Calculated properties

Zr-doped t-HfO₂ (P42/nmc) at 25% of cation sites, with dopants filling successive neighbouring cation planes perpendicular to the polar-phase b axis, fully relaxed Hf₂₄Zr₈O₆₄ supercell by r2SCAN+rVV10 => volume/cation 33.11 Å³
HfO₂ (polar orthorhombic, No. 29) doped with Sc and Nb on 6.25% and 6.25% of the cation sites respectively, fully relaxed, single Hf₂₈Sc₂Nb₂O₆₄ SQS by r2SCAN+rVV10 => volume/cation 32.92 Å³, ⟨δ_polar⟩ of the anions from fluorite sites 0.286 Å
Li/V co-substituted AlN in the layered hexagonal phase, kept flat, with cation-site fractions of 16.7% and 16.7%, respectively, fully relaxed, single Al₃₂Li₈V₈N₄₈ SQS by r2SCAN+rVV10 (remark: an electronic state is unsure) => volume/cation 19.67 Å³, axial ratio 1.250, overall spin moment of the cell obtained from a parallel-spin initial guess 2 μ_B
rs-Al₀.₇₅Sc₀.₂₅N with 6.25% Zr and 2.08% charge-compensating vacancies on the cation sites, fully relaxed, single Al₃₂Sc₁₂Zr₃N₄₈ SQS by r2SCAN+rVV10 => volume/cation 18.76 Å³
wz-Ga₀.₇₅Sc₀.₂₅N with O impurities on 6.25% of anion lattice sites, compensated by vacancies on 2.08% of cation lattice sites, fully relaxed, single Ga₃₅Sc₁₂N₄₅O₃ SQS by r2SCAN+rVV10 => volume/cation 23.99 Å³, axial ratio 1.589, mean u parameter 0.3844
layered hexagonal (held flat) AlN with Y on 16.7% of the cation sites, clamped to the wurtzite phase's (0001) plane at -3% biaxial strain, one quasi-random Al40Y8N48 cell by r2SCAN+rVV10 => volume/cation 23.51 Å³, axial ratio 1.776, σ∥ (mean in-plane stress, tensile positive) -14.7 GPa
layer-ordered wurtzite AlN with all dopants in every second basal plane (Mg on 12.5% and Hf on 12.5% of all cation sites), fully relaxed Al₃₆Mg₆Hf₆N₄₈ supercell by r2SCAN+rVV10 => volume/cation 22.34 Å³, axial ratio 1.584, mean u parameter 0.3845
HfO₂:Al,Gd (antipolar Pbca, Al = 3.12% of cations, Gd = 3.12% of cations, compensating V_O = 1.56% of O sites), fully relaxed, single Hf₃₀AlGdO₆₃ SQS by r2SCAN+rVV10 => volume/cation 32.99 Å³
gadolinium-doped tetragonal Hf₀.₅Zr₀.₅O₂ (space group P42/nmc) with Gd on 12.5% of its cation sites and compensating vacancies on 3.12% of its O sites, on a (111) polar-phase template at -2% epitaxial strain, in its own energetically favored orientation, one Hf₁₄Zr₁₄Gd₄O₆₂ quasirandom configuration by r2SCAN+rVV10 (remark: the tetragonal cell is distorted, and is tetragonal only on average; nearer to cubic than to tetragonal) => volume/cation 33.50 Å³, σ∥ (mean in-plane stress, tensile positive) -3.4 GPa
polar orthorhombic (Pca21) Hf0.5Zr0.5O2 with La on 6.25% of the cation sites and compensating vacancies on 1.56% of the O sites, stress-free, one quasi-random Hf15Zr15La2O63 cell, uniform polarization reversal through the tetragonal structure by r2SCAN+rVV10 (remark: the tetragonal structure is distorted) => volume per cation site (TS) 34.30 Å³, calculated bandgap energy (at the transition state) 4.4 eV
polar orthorhombic (Pca21) HfO2 with Sr on 3.12% of the cation sites and compensating vacancies on 1.56% of the O sites, clamped to the polar phase's (001) plane at -1% biaxial strain, in its own lowest orientation, one quasi-random Hf31SrO63 cell by r2SCAN+rVV10 => volume/cation 32.90 Å³, σ∥ (mean in-plane stress, tensile positive) -4.8 GPa
polar orthorhombic (Pca2_1) HfO₂, Gd on 6.25% of cation sites, Sc on 6.25% of cation sites, compensating O vacancies on 3.12% of O sites, no applied stress, one quasirandom Hf₂₈Gd₂Sc₂O₆₂ supercell, single-domain homogeneous reversal by way of the T phase (P4_2/nmc) by r2SCAN+rVV10 (remark: 4f levels left out) => volume per cation site (TS) 33.41 Å³, calculated bandgap energy (at the transition state) 4.5 eV